Relaxed structures from a DFT study of F on O's site next to a vacancy of O in Y2O3 (Ia-3)

They can include metastable forms, forms that only their symmetry keeps from distorting, and reference structures, such as a clean host or a free molecule. Many lattices were held, and may come from another functional. Learned potentials proposed many of the starting structures, and made any amorphous part.

A supercell with the defect (1 F, 94 O and 64 Y atoms, net moment 1 μB), relaxed in HSE06:
159
Lattice="0 -10.6089 -10.6089 -10.6089 10.6089 0 10.6089 0 -10.6089" pbc="T T T"
O 6.803 -6.674 -20.174
O 9.574 -9.107 -19.84
O 1.381 -1.047 -19.727
Y 7.62 -5.298 -18.569
Y -2.311 0.003 -18.568
Y 5.303 -2.657 -18.219
Y 0.007 2.674 -18.224
O 9.225 -6.346 -17.405
O 3.921 -4.259 -17.409
O 1.381 1.046 -17.404
O 6.352 -6.787 -17.299
O 1.044 -3.814 -17.299
O -1.04 -1.484 -17.292
O 6.795 -3.923 -16.962
O 3.809 -1.38 -16.952
O -1.482 1.384 -16.954
Y 7.953 -7.607 -15.912
Y 5.299 -5.306 -15.913
Y 2.655 -3.002 -15.915
Y -2.679 -2.295 -15.942
Y -0.002 0.005 -15.915
Y 2.654 2.322 -15.928
O 3.808 -6.683 -14.866
O -1.488 -3.927 -14.897
O 9.112 -3.925 -14.867
O -3.817 1.382 -14.866
O 1.493 -1.388 -14.805
O 4.255 -3.811 -14.553
O 1.367 -4.273 -14.453
O -4.261 -1.488 -14.531
O 6.353 -1.486 -14.545
O 1.06 1.493 -14.534
O -1.05 3.809 -14.53
O 3.923 -9.562 -14.423
O 6.678 -6.347 -14.425
O -1.379 -1.055 -14.423
O 3.931 1.044 -14.42
Y -0.049 -2.725 -13.676
Y 5.293 -7.944 -13.6
Y -2.319 -5.314 -13.27
Y -3.004 0 -13.263
Y 2.357 0.049 -13.296
Y 7.613 0.002 -13.265
Y -2.317 5.308 -13.254
Y 2.982 -5.293 -13.242
Y -0.004 -7.97 -12.929
Y -5.309 -2.651 -12.906
Y 5.311 -2.653 -12.927
Y -0.005 2.655 -12.917
O 1.361 -6.388 -12.124
O -3.929 -4.26 -12.098
O 6.684 -4.25 -12.089
O 3.88 -1.058 -12.079
O -6.687 -1.044 -12.096
O -1.373 1.033 -12.081
O 1.378 4.245 -12.101
O 4.241 -6.779 -11.974
O -1.087 -3.792 -12.035
F 0.971 -1.44 -12.021
O -4.262 1.494 -11.99
O 6.362 1.506 -12
O 4.264 3.814 -11.985
O -1.042 6.789 -11.989
O 1.488 -9.236 -11.654
O -1.505 -6.681 -11.682
O 3.857 -3.903 -11.722
O -3.811 -1.376 -11.652
O 6.788 -1.369 -11.665
O 1.495 1.349 -11.654
O -1.491 3.918 -11.655
Y -0.009 -5.311 -10.656
Y 0 -10.608 -10.607
Y 2.645 -7.607 -10.605
Y -5.301 -5.299 -10.608
Y -2.65 -2.989 -10.615
Y -7.96 -2.304 -10.608
Y -5.311 -0.001 -10.608
Y 5.309 0.028 -10.621
Y -2.682 2.326 -10.613
Y 7.963 2.31 -10.611
Y 2.657 3.007 -10.607
Y -0.004 5.304 -10.61
Y -2.656 7.612 -10.61
Y 5.241 -5.25 -10.546
Y 2.801 -2.4 -10.48
Y -0.026 0.082 -10.529
O -1.483 -1.352 -9.564
O -6.799 1.363 -9.567
O 3.816 1.406 -9.568
O -3.824 3.93 -9.554
O 1.489 6.682 -9.569
O -1.49 9.234 -9.562
O 1.047 -6.73 -9.236
O -4.246 -3.807 -9.229
O -6.347 -1.496 -9.226
O 4.338 -1.391 -9.213
O 1.409 -1.074 -9.179
O -1.048 1.507 -9.222
O 1.045 3.807 -9.23
O -4.214 6.803 -9.217
O -1.347 -4.246 -9.135
O -3.918 1.04 -9.124
O 6.693 1.065 -9.128
O -6.682 4.185 -9.083
O 3.925 4.269 -9.122
O -1.369 6.345 -9.119
Y -0.004 -2.634 -8.296
Y -5.296 2.641 -8.294
Y 5.31 2.662 -8.307
Y -0.003 7.957 -8.308
Y -7.611 -0.002 -7.959
Y 3.018 0.006 -7.96
Y -2.998 5.306 -7.957
Y 2.305 5.309 -7.964
Y 2.4 -5.299 -7.937
Y -2.321 0.003 -7.943
Y 0.008 2.658 -7.599
Y -5.374 7.902 -7.637
O -3.928 -1.044 -6.798
O 1.379 1.034 -6.807
O -1.375 4.251 -6.802
O -3.93 9.566 -6.799
O 1.04 -3.817 -6.704
O -1.049 -1.486 -6.689
O -6.348 1.482 -6.68
O 4.262 1.49 -6.689
O -4.252 3.808 -6.673
O -6.68 6.296 -6.677
O -1.488 1.377 -6.351
O 1.496 3.918 -6.357
O 3.803 -1.388 -6.347
O -9.131 3.916 -6.329
O -3.82 6.68 -6.346
Y 0.002 -5.306 -5.313
Y -2.652 -2.309 -5.301
Y -5.298 -0.002 -5.313
Y 0.006 -0.005 -5.304
Y 5.305 -0.009 -5.313
Y 2.66 2.301 -5.302
Y -2.651 2.993 -5.308
Y -5.287 5.305 -5.274
Y 0.003 5.285 -5.327
Y -7.959 7.6 -5.295
O 1.484 -1.383 -4.255
O -3.816 1.377 -4.267
O -6.789 3.917 -4.244
O 1.044 1.484 -3.934
O -1.044 3.813 -3.938
O -6.35 6.794 -3.891
O -1.38 -1.045 -3.818
O -3.915 4.243 -3.8
O -9.233 6.344 -3.813
Y -0.002 -2.656 -2.999
Y -5.294 2.66 -2.998
Y 2.304 -0.003 -2.65
Y -7.609 5.304 -2.647
O -1.381 1.039 -1.488
O -9.567 9.115 -1.379
O -6.796 6.684 -1.032
